Calculated properties

compound & space group & theory & result \\
\hline
SrCaSnN & Cmcm & r2SCAN & first-neighbor distance r(Ca–N) 2.44 Å; first-neighbor distance r(Sr–N) 2.54 Å; nearest-neighbour spacing d(Sn–Sn) 2.99 Å \\
Pd₂CuSi₄ (palladium copper silicide) & R3̄m & r2SCAN & worst-axis ρ_0λ 14.3 ×10⁻¹⁶ Ω m² \\
Sr-Pt-Bi compound Sr₂Pt₂Bi & C2/c & r²SCAN+rVV10 & L* value 73; CIELAB a* 0.00; color parameter b* 4; chroma C* 4 \\
Ba-Ir-Cu-Zn compound BaIrCuZn & R3m & r2SCAN & single-crystal elastic constant C11 150 GPa; single-crystal elastic constant C12 74.8 GPa; single-crystal elastic constant C13 25.3 GPa; single-crystal elastic constant C33 105 GPa; single-crystal elastic constant C44 11.0 GPa; single-crystal elastic constant C14 0.4 GPa \\
Se2IBr & C2/c & r²SCAN+rVV10 & formation energy per atom 0.0 eV/atom \\
Y-Fe-Ga compound YFe₂Ga & Pmma & r2SCAN & average QTAIM charge of Y 1.57 e; average QTAIM charge of Fe -0.33 e; average QTAIM charge of Ga -0.91 e \\
PdCuSbS₃ & P2₁2₁2₁ & r2SCAN & G-modulus 23.8 GPa; tensile modulus 62.5 GPa; lateral contraction ratio ν 0.31; theoretical density 5.35 g/cm³; hydrostatic bulk modulus 52.4 GPa; universal anisotropy index (5G_V/G_R + K_V/K_R − 6) 0.65 \\
Sc-Mg-Ga compound ScMg₂Ga₃ & P4/mmm & r2SCAN & average QTAIM atomic volume of Sc 12.5 Å3; average QTAIM atomic volume of Mg 6.4 Å3; average QTAIM atomic volume of Ga 28.5 Å3 \\
Sm-Co-Ga compound Sm₃Co₃Ga & Cmcm & r2SCAN & G-modulus 22.0 GPa; tensile modulus 59.9 GPa; lateral contraction ratio ν 0.36; theoretical density 8.24 g/cm³; hydrostatic bulk modulus 72.9 GPa; universal anisotropy index (5G_V/G_R + K_V/K_R − 6) 0.36 \\
Zr5Bi & P-62m & r2SCAN & interband ε_2 at 3 eV 17; interband ε_2 at 5 eV 8.4 \\
Ti-Pt-Al compound TiPtAl & P6̄2m & r2SCAN & formation energy per atom -1.0 eV/atom \\
Rb₃SrZn₂F₉ (rubidium strontium zinc fluoride) & P3̄m1 & r²SCAN shifted to the HSE06 gap & direct absorption onset at α = 1 μm⁻¹ 7.88 eV; calculated offset of the absorption onset above the band gap 0.79 eV; direct absorption onset at α = 10 μm⁻¹ 8.78 eV; α at 589 nm (direct transitions only) 0.00 per μm; ideal solar conversion efficiency of a 0.5 micron thick PV cell without phonon-assisted absorption 0.0 % \\
Sc-Zr-Ag compound ScZr₂Ag & Pmma & r2SCAN & ε_1 at 633 nm -2.9; imaginary permittivity ε″ at 633 nm 24 \\
Y-Cu-Ga compound YCuGa₂ & R3̄m & r2SCAN & electric field gradient V_zz at Y 0.14 ×10²¹ V/m²; yttrium electric field gradient (EFG) asymmetry parameter 0.00; electric field gradient V_zz at Cu 1.12 ×10²¹ V/m²; copper electric field gradient (EFG) asymmetry parameter 0.00; magnitude of the Cu quadrupole coupling constant 5.96 MHz; highest Cu NQR frequency 2.98 MHz \\
Ca-Mg-Pt-Al compound Ca₂MgPt₂Al₃ & Cm & r2SCAN & Fermi-level DOS including spin-orbit effects 0.43 per eV per atom; cohesive energy with SOC 4.22 eV/atom \\
La₂Ru₃RhSi₄ (lanthanum ruthenium rhodium silicide) & P4̄m2 & r2SCAN & interband ε_2 at 0.5 eV 34; interband ε_2 at 0.75 eV 29; interband ε_2 at 1 eV 21; interband ε_2 at 1.25 eV 15; interband ε_2 at 1.5 eV 14; interband ε_2 at 2 eV 16 \\
Ru-Au-Al compound RuAuAl₂ & P4/mmm & r2SCAN & σ_abs/V for a small spherical nanoparticle in water at λ = 400–700 nm 19 μm²/μm³; σ_abs/V for a small spherical nanoparticle in water at λ = 700–1350 nm 6.4 μm²/μm³ \\
C₈H₆CdClN₃O₃S & P2₁ & r²SCAN+rVV10 & m_h* (DOS) 5.2 m0; effective valence band density of states (300 K) 3e+20 per cm³; ΔE(VB1–VB2) 0.06 eV \\
Y2CrAuC & P4/mmm & r2SCAN & electric field gradient V_zz at Y -14.3 ×10²¹ V/m²; yttrium electric field gradient (EFG) asymmetry parameter 0.21; electric field gradient V_zz at Cr -16.8 ×10²¹ V/m²; chromium electric field gradient (EFG) asymmetry parameter 0.00; magnitude of the Cr quadrupole coupling constant 60.8 MHz; highest Cr NQR frequency 30.4 MHz \\
C₂₂H₂₄N₆O₁₂Zn₂ & P1̄ & r²SCAN+rVV10 & mean atomic volume 9 A^3/atom \\
La-Zn compound LaZn₁₁ & I4₁/amd & r2SCAN & width of the hyperbolic region 0.00 eV; average interband contribution to Im(ε) in the 800–2500 nm range 50 \\
SrAuZn2In & I4mm & r2SCAN & σ_abs/V for a small spherical nanoparticle in water at λ = 400–700 nm 21 μm²/μm³; σ_abs/V for a small spherical nanoparticle in water at λ = 700–1350 nm 4.5 μm²/μm³ \\
LiTl2PSe4 & I-4 & r²SCAN+rVV10 & in-plane (ab) hole effective mass 0.58 m0; effective mass of holes in the c direction 0.73 m0 \\
NiTeSe2 & P21 & r²SCAN+SOC & spin splitting of the valence band 21 meV; valence-band linear Rashba/Dresselhaus spin-splitting coefficient 0.16 eV Å; conduction-band spin splitting Δ_c 45 meV \\